Simulation summary

Nb2NiPt (space group Pmm2), 1 + 1 superlattice by revTPSS → electronic density of states near the Fermi level (within about 0.4 eV) 0.945 states/eV per atom
B6 Co2 Hf1 Ti1 (space group C2/m, #12), superlattice with 2/2 periodicity by r2SCAN+rVV10 → electronic density of states near the Fermi level (within about 0.4 eV) 0.227 states/eV per atom
D023 ZrAl3 (space group I4/mmm, #139) by DFT (LDA) → electronic density of states near the Fermi level (within about 0.4 eV) 0.274 states/eV per atom
Co2Ir2Rh (space group P4/m), 1 + 1 superlattice by PBEsol+SOC → electronic density of states near the Fermi level (within about 0.4 eV) 1.417 states/eV per atom, highest spin moment of any atom 1.249 μB, largest orbital moment magnitude on any atom 0.079 μB
La2 N4 V1 W1 (space group Pmmm, #47), superlattice with 3/3 periodicity by DFT-HSE06 → electronic density of states near the Fermi level (within about 0.4 eV) 0.274 states/eV per atom
IrCo4 (space group C2/m) by DFT (LDA) → electronic density of states near the Fermi level (within about 0.4 eV) 1.562 states/eV per atom, electron spin polarization in an energy window around EF -11.86 %, highest spin moment of any atom 1.319 μB
Au1 Ni1 Pd1 Sn2 (space group P3m1, #156) by DFT (LDA) → electronic density of states near the Fermi level (within about 0.4 eV) 0.398 states/eV per atom
Ir2Pb3 (space group P-3m1) by LAK → electronic density of states near the Fermi level (within about 0.4 eV) 0.443 states/eV per atom